{"compound": "clean Ru(0001) surface", "system": "reaction [C2H3O2]* + Ru(cymene)(chd) → [C2H3O2]Ru(cymene)* + chd (Ru(cymene)(chd) = (1,3-cyclohexadiene)(p-cymene)ruthenium) at a full inhibitor layer of acetic acid (bound by AcOH → C2H3O2* + ½ H2; 7.6 per nm²), 1.57 nm² cell, gas at 10 Pa", "method": "transition-state theory on r2SCAN+rVV10", "remark": "not checked against measurements; from a constrained structure, not a true saddle; the constraint may raise the top; with estimated vibrations", "log10 of the reaction probability per collision (250 °C)": -31.0}
{"compound": "amorphous MoO3 with 4.1 OH per nm² (a model of molybdenum's native oxide)", "system": "bis(ethylcyclopentadienyl)ruthenium adsorbed on a full inhibitor layer of ethanol (bound by EtOH + OH* → C2H5O* + H2O; 3.4 per nm²), less one molecule per cell,, 1.46 nm² cell", "method": "r2SCAN+rVV10", "remark": "not checked against measurements; one patch of a glass that a learned potential made; the adsorbed precursor is ionized, so this holds only at about one per cell", "molecular adsorption energy (negative if bound) [eV]": -1.24}
{"compound": "amorphous Si3N4 with 4.3 NH2 and 4.3 NH per nm²", "system": "reaction CCTBA → Co2(CO)5(C6H10)* + CO (CCTBA = dicobalt hexacarbonyl tert-butylacetylene), 1.16 nm² cell, gas at 10 Pa", "method": "transition-state theory on optB88-vdW//r2SCAN+rVV10", "remark": "r2SCAN+rVV10 missed its lab check on sticking probabilities; a lower, reacted state exists; its edge-sharing tetrahedra may be unusually reactive; one patch of a glass that a learned potential made; the adsorbed and transition states count from slightly different forms of the surface; the reference surface relaxed to a lower form; the slab has a lower form", "log10 of the net rate per site in s⁻¹, ignoring competing reactions (150 °C)": -2.6, "log10 of the net rate per site in s⁻¹, ignoring competing reactions (250 °C)": -2.1, "log10 of the net rate per site in s⁻¹, ignoring competing reactions (350 °C)": -1.8, "log10 of the net rate per site in s⁻¹, ignoring competing reactions (450 °C)": -1.6}
{"compound": "bare W(110)", "system": "reaction AlEt3 → AlEt2* + Et* (AlEt3 = triethylaluminium) at a full inhibitor layer of aniline (bound by aniline → C6H6N* + ½ H2; 2.7 per nm²), less one molecule per cell,, 1.48 nm² cell", "method": "rev-vdW-DF2//r2SCAN+rVV10", "remark": "not checked against measurements", "transition-state energy (relative to the separated reactants) [eV]": -1.39, "activation barrier (from the adsorbed state) [eV]": 0.32, "shift of the transition-state energy by the inhibitor (inhibited less uninhibited surface, each at its best site) [eV]": 0.87, "reaction energy (from the separated reactants to the adsorbed products) [eV]": -1.87}
{"compound": "hydroxylated wurtzite ZnO(0001) (5.6 bridging OH/nm²)", "system": "HfCl4 adsorbed on a full inhibitor layer of (dimethylamino)trimethylsilane (bound by SiMe3(NMe2) + H* → SiC3H9* + C2H7N; 2.8 per nm²), less one molecule per cell,, 1.44 nm² cell, gas at 10 Pa", "method": "transition-state theory on r2SCAN+rVV10", "remark": "not checked against measurements; the polar slab has an unscreened field; with estimated vibrations", "log10 of the equilibrium fractional coverage by the intact molecule, ignoring reactions (250 °C)": 0.0}
{"compound": "clean Ir(111) surface", "system": "reaction SiC5H14N* → SiC4H12N* + CH* + H* at a full inhibitor layer of (dimethylamino)trimethylsilane (bound by SiMe3(NMe2) → SiC5H14N* + ½ H2; 1.9 per nm²), 1.59 nm² cell", "method": "r2SCAN+rVV10", "Si-C distance at the transition state (a bond that the reaction breaks) [Å]": 1.96, "lower bound on the transition state's imaginary frequency [cm-1]": 130, "zero-point correction to the activation barrier [eV]": -0.05}
{"compound": "amorphous HfO2 with 6.7 OH per nm², carrying the product of Ru(tmm)(CO)3 → Ru(tmm)(CO)2* + CO", "system": "H2 adsorbed, 1.19 nm² cell", "method": "transition-state theory on optB88-vdW//r2SCAN+rVV10", "remark": "not checked against measurements; one patch of a glass that a learned potential made", "Arrhenius activation energy of molecular desorption (250 °C) [eV]": 0.07, "log10 of the rate constant of molecular desorption in s⁻¹ (150 °C)": 12.2, "log10 of the rate constant of molecular desorption in s⁻¹ (250 °C)": 12.4, "log10 of the rate constant of molecular desorption in s⁻¹ (350 °C)": 12.5, "log10 of the rate constant of molecular desorption in s⁻¹ (450 °C)": 12.5}
{"compound": "hydroxylated rutile SnO2(110) carrying 4.7 terminal OH per nm² and 4.7 bridging OH per nm²", "system": "reaction O-H* + RuO4 → O-RuO3(OH)*, 1.29 nm² cell, gas at 10 Pa", "method": "transition-state theory on rev-vdW-DF2//r2SCAN+rVV10", "remark": "this method missed its lab check on sticking probabilities; sensitive to the slab's thickness", "Arrhenius activation energy of the reaction from the adsorbed state (250 °C) [eV]": 1.06, "log10 of the rate constant of the reaction from the adsorbed state in s⁻¹ (250 °C)": 0.8, "log10 of the forward rate per site in s⁻¹, ignoring the reverse reaction (250 °C)": -8.1}
{"compound": "amorphous SiO2 film surface with an areal OH density of 4.1/nm²", "system": "reaction O-H* + AlHMe2 → O-AlHMe* + CH4 (AlHMe2 = hydridodimethylaluminium), 1.45 nm² cell", "method": "ωB97M-V//r2SCAN+rVV10", "remark": "not checked against measurements; one patch of a glass that a learned potential made; the slab has a lower form", "reaction energy (from the separated reactants to the separated products) [eV]": -2.77}
{"compound": "Si(100)-(2×1):OH,H (one pair per dimer, OH confined to one side of the dimer row)", "system": "reaction O-[C3H9Si]* + HfCl4 → O-HfCl3* + [C3H9Si]Cl at a full inhibitor layer of (dimethylamino)trimethylsilane (bound by SiMe3(NMe2) + H* → SiC3H9* + C2H7N; 3.4 per nm²), less one molecule per cell,, 1.18 nm² cell, gas at 10 Pa", "method": "transition-state theory on r2SCAN+rVV10", "remark": "not checked against measurements; with estimated vibrations", "log10 of the prefactor of the reaction from the adsorbed state in s⁻¹ (250 °C)": 13.1, "log10 of the rate constant of the reaction from the adsorbed state in s⁻¹ (250 °C)": -7.9}
{"compound": "clean Cu(111) surface", "system": "reaction TiI4 → TiI3* + I* at a full inhibitor layer of butanethiol (bound by BuSH → C4H9S* + ½ H2; 6.1 per nm²), less one molecule per cell,, 1.48 nm² cell", "method": "r2SCAN+rVV10", "remark": "not checked against measurements; an inhibitor lifts off the surface, over an unknown barrier; from a constrained structure, not a true saddle; includes a rearrangement of the surface; other bonds change too; the inhibitors move aside, over an unknown barrier; the top may be a constrained point on the way into the layer", "transition-state energy (relative to the separated reactants) [eV]": 0.67, "shift of the transition-state energy by the inhibitor (inhibited less uninhibited surface, each at its best site) [eV]": 3.71}
{"compound": "bare Si-Co-Si-terminated CoSi2(111) surface", "system": "reaction Ru(tmm)(CO)3 → Ru(tmm)(CO)2* + CO* (with further changes of bonds; Ru(tmm)(CO)3 = tricarbonyl(trimethylenemethane)ruthenium), 1.10 nm² cell", "method": "rev-vdW-DF2//r2SCAN+rVV10", "remark": "not checked against measurements; other bonds change too", "reaction energy (from the separated reactants to the adsorbed products) [eV]": -2.47}
{"compound": "bare TiN(100) surface", "system": "reaction RuO4 → RuO3* + O* at a full inhibitor layer of 1-hexyne (bound by BuCCH → C6H9* + ½ H2; 5.6 per nm²), less one molecule per cell,, 1.78 nm² cell, gas at 10 Pa", "method": "transition-state theory on optB88-vdW//r2SCAN+rVV10", "remark": "not checked against measurements; a surface atom is drawn up, over an unknown barrier; from a constrained structure, not a true saddle; its electronic state is in doubt; other bonds change too; the adsorbed precursor is ionized, so this holds only at about one per cell; the inhibitors move aside, over an unknown barrier; the top may be a constrained point on the way into the layer; the top of the way in, as none of the reaction's own was located; with estimated vibrations", "log10 of the net rate per site in s⁻¹, ignoring competing reactions (150 °C)": 4.3, "log10 of the net rate per site in s⁻¹, ignoring competing reactions (250 °C)": 4.2, "log10 of the net rate per site in s⁻¹, ignoring competing reactions (350 °C)": 4.2}
{"compound": "a-Ta2O5 at 4.7 OH nm⁻² with surface-bound O-Mo(PhEt)(PhEt·H)* from the bis(ethylbenzene)molybdenum + O-H* step that moves H onto a PhEt ring", "system": "reaction Mo(PhEt)(PhEt·H)* + H2 → MoH(PhEt)* + PhEt·H2, 1.27 nm² cell", "method": "rev-vdW-DF2//r2SCAN+rVV10", "remark": "not checked against measurements; a lower path may exist; a structure isn't fully relaxed; one patch of a glass that a learned potential made; the precursor's own reaction is doubtful; the reference surface isn't in its lowest form; the saddle may be that of another motion; the slab has a lower form; the surface rearranged as it relaxed", "transition-state energy (relative to the separated reactants) [eV]": 0.73}
{"compound": "clean Pt(111) surface", "system": "reaction C2H3O2* + H2O → AcOH + OH* at a full inhibitor layer of acetic acid (bound by AcOH → C2H3O2* + ½ H2; 7.2 per nm²), 1.67 nm² cell", "method": "RPBE//r2SCAN+rVV10", "remark": "r2SCAN+rVV10 missed its lab check on layers' densities and losses; a higher saddle may lie on the way", "transition-state energy (relative to the separated reactants) [eV]": 0.79}
{"compound": "clean Rh(111) surface", "system": "tetrakis(dimethylamido)hafnium adsorbed on a full inhibitor layer of butanethiol (bound by BuSH → C4H9S* + ½ H2; 7.0 per nm²), less one molecule per cell,, 0.99 nm² cell", "method": "rev-vdW-DF2//r2SCAN+rVV10", "remark": "not checked against measurements; its electronic state is in doubt; r2SCAN+rVV10's magnetism here may be an artefact; the reference layer relaxed to a lower form", "molecular adsorption energy (negative if bound) [eV]": -0.58}
{"compound": "Cu2O(100) with 5.6 bridging OH per nm² (a model of copper's native oxide), carrying the product of O-H* + MoF6 → O-MoF5* + HF", "system": "reaction MoF5* + H2 → MoHF4* + HF, 1.43 nm² cell, gas at 10 Pa", "method": "transition-state theory on rev-vdW-DF2//r2SCAN+rVV10", "remark": "not checked against measurements; a lower path may exist; a spin crossing wasn't calculated; other bonds change too; the precursor's own reaction is doubtful; the saddle covers only part of the step", "log10 of the net rate per site in s⁻¹, ignoring competing reactions (150 °C)": -15.9, "log10 of the net rate per site in s⁻¹, ignoring competing reactions (250 °C)": -11.7, "log10 of the net rate per site in s⁻¹, ignoring competing reactions (350 °C)": -8.9, "log10 of the net rate per site in s⁻¹, ignoring competing reactions (450 °C)": -6.9}
{"compound": "hydroxylated hexagonal La2O3(0001), with 10.0 OH per nm²", "system": "reaction O-H* + Hf(NMe2)4 → O-Hf(NMe2)3* + HNMe2 (Hf(NMe2)4 = tetrakis(dimethylamido)hafnium) at a full inhibitor layer of aniline (bound by aniline + OH* → C6H6N* + H2O; 3.3 per nm²), less one molecule per cell,, 1.20 nm² cell", "method": "r2SCAN+rVV10", "remark": "the slab has a lower form; the surface has many forms, and lower ones may exist", "Bader charge of the reacting O atom at the transition state [e]": -1.35, "Bader charge of the reacting H atom at the transition state [e]": 0.52, "Bader charge of the reacting Hf atom at the transition state [e]": 2.46, "Bader charge of the reacting N atom at the transition state [e]": -1.24}
{"compound": "Ge(100)-(2×1), with one H on each dimer atom", "system": "reaction Ge-H* + Hf(NMe2)4 → Ge-NMe2* + HfH(NMe2)3 (Hf(NMe2)4 = tetrakis(dimethylamido)hafnium), 1.28 nm² cell", "method": "rev-vdW-DF2//r2SCAN+rVV10", "remark": "not checked against measurements", "reaction energy (from the separated reactants to the adsorbed products) [eV]": 0.19, "reaction energy (from the separated reactants to the separated products) [eV]": 0.79, "desorption energy of the gaseous product [eV]": 0.60}
{"compound": "Ru(0001) with a complete fcc-hollow H monolayer versus amorphous SiO2 having a surface OH density of 4.1 per nm²", "system": "initial uptake of tricarbonyl(trimethylenemethane)ruthenium with no inhibitor, precursor at 10 Pa", "method": "transition-state theory on r2SCAN+rVV10 (no better than guessing on published processes)", "remark": "this method missed its lab check on sticking probabilities; first steps on ideal surfaces, not a film's selectivity; one patch of a glass that a learned potential made; the reference surface relaxed to a lower form; the slab has a lower form; this approach missed its lab check on selectivity", "log10 of the uptake rate on H-covered Ru over that on SiO2 (150 °C)": -8.2}
{"compound": "amorphous WO3 with 4.1 OH per nm² (a model of tungsten's native oxide), carrying the product of O-H* + Ru(acac)2(CO)2 → O-Ru(acac)(CO)2* + Hacac", "system": "H2 adsorbed, 1.46 nm² cell", "method": "HSE06-D3(BJ)//r2SCAN+rVV10", "remark": "not checked against measurements; one patch of a glass that a learned potential made; the precursor's own reaction is doubtful", "molecular adsorption energy (negative if bound) [eV]": -0.20}
{"compound": "clean Mo(110) surface", "system": "reaction MoO2Cl2 → MoO2Cl* + Cl* at a full inhibitor layer of (dimethylamino)dimethyl(3,3,3-trifluoropropyl)silane (bound by SiMe2(C2H4CF3)(NMe2) → SiC7H15NF3* + ½ H2; 2.0 per nm²), 1.54 nm² cell", "method": "optB88-vdW//r2SCAN+rVV10", "remark": "not checked against measurements; other bonds change too; the inhibitors move aside, over an unknown barrier", "reaction energy (from the separated reactants to the adsorbed products) [eV]": -4.63}
{"compound": "distorted cubic TaN(100), bare", "system": "reaction HfCl4 → HfCl3* + Cl* at a full inhibitor layer of (dimethylamino)trimethylsilane (bound by SiMe3(NMe2) → SiC5H14N* + ½ H2; 1.9 per nm²), less one molecule per cell,, 1.54 nm² cell", "method": "rev-vdW-DF2//r2SCAN+rVV10", "remark": "not checked against measurements; its electronic state is in doubt; the ideal slab's distortion is peculiar to this cell", "transition-state energy (relative to the separated reactants) [eV]": -2.17, "activation barrier (from the adsorbed state) [eV]": 0.58, "reaction energy (from the separated reactants to the adsorbed products) [eV]": -2.76}
{"compound": "hydroxylated (-111) surface of monoclinic ZrO2, with 4.5 bridging OH groups per nm²", "system": "tetrakis(dimethylamido)zirconium adsorbed on a full inhibitor layer of butanethiol (bound by BuSH + OH* → C4H9S* + H2O; 3.0 per nm²), less one molecule per cell,, 1.33 nm² cell, gas at 10 Pa", "method": "transition-state theory on ωB97M-V//r2SCAN+rVV10", "remark": "not checked against measurements; it binds more strongly between the inhibitors; with estimated vibrations", "log10 of the equilibrium fractional coverage by the intact molecule, ignoring reactions (250 °C)": -4.4}
{"compound": "Si0.5Ge0.5(100) with OH on the Si end and H on the Ge end of each dimer, placed on alternate sides of the row", "system": "full inhibitor layer of (dimethylamino)trimethylsilane (bound by SiMe3(NMe2) + H* → SiC3H9* + C2H7N), 1.22 nm² cell, 3.3 molecules per nm²", "method": "r2SCAN+rVV10", "mean length of the Si-O bonds to the surface [Å]": 1.66, "mean Bader charge of a molecule's largest adsorbed fragment [e]": 0.84, "change in the cell's dipole moment from the uninhibited surface (positive if its positive end points outward) [e Å]": 0.24}